crystal, system, functional, remark, result
(110)-oriented silicon in which every top surface atom carries one F atom, "etch step (*Si)(*SiF)SiF2 + F(g) → (*SiF)SiF3 + *Si• (F• breaking the Si-Si back bond; once the site has reacted with 1 F2), simulation cell of 1.25 nm²", HSE06-D3(BJ)//r2SCAN+rVV10 with a CCSD(T) cluster correction, not checked against measurements, reaction energy (from the separated reactants to the product) -4.11 eV
"conversion of surface-bound cyclo[C(CHCH)CH(O)CHCHCH] to cyclo[C(CHC)CH(O)CHCHCH] by O adatoms, with OH* as co-product, on Rh(100)", -, optB88-vdW//rev-vdW-DF2, not checked against measurements, reaction energy (each species adsorbed separately) 0.00 eV
bare Cu2O(111), "reaction AlMe3 → AlMe2* + Me* (dissociative adsorption), in-plane supercell area of 1.24 nm²", RPBE//r2SCAN+rVV10, not checked against measurements; the reference surface relaxed to a lower form, reaction energy (from the separated reactants to the product) -0.92 eV
reaction Ru(acac)3* → Ru(CH3C(O)CHC(CH2)O)(acac)2* + H* on Al/Ru-terminated RuAl(110), acac: acetylacetonate, rev-vdW-DF2, this method puts whole depositions too far uphill, reaction energy (each species adsorbed separately) -0.51 eV
reaction Zr(CH3O)(MeCp)2(CH3)* → Zr(MeCp)2(CH3)* + CH3O* on Al-terminated D023-ZrAl3(110), -, r2SCAN+rVV10//rev-vdW-DF2, this method puts whole depositions too far uphill, reaction energy (each species adsorbed separately) -0.59 eV
the reaction CH3CCH3* → CH3CCH2* + H* on Ni/Si-terminated NiSi(010) (axes b < a < c), -, optB88-vdW//rev-vdW-DF2, not checked against measurements, reaction energy (each species adsorbed separately) 0.07 eV
ZnF2(110) slab, "ligand transfer F* + AlCl(CH3)2 → CH3* + AlFCl(CH3), which hands CH3 to a top Zn atom (originally bonded to 5 F; already with 1 CH3 in place of as many F), surface area of 1.65 nm² per cell", rev-vdW-DF2//r2SCAN+rVV10, not checked against measurements; other bonds change too; the ligand ends on another atom, reaction energy (from the separated reactants to the separated products) 0.11 eV; desorption energy of the gaseous product 1.29 eV
formation of HCO* and OH* from HCOOH* on ruthenium (0001) precovered with CH2CHCH2 at an areal density of 2.9 × 10¹⁴ cm⁻², in-plane cell area 1.02 nm², r2SCAN+rVV10//rev-vdW-DF2, not checked against measurements; an adsorbed state may be short-lived, reaction energy (each species adsorbed separately) -0.70 eV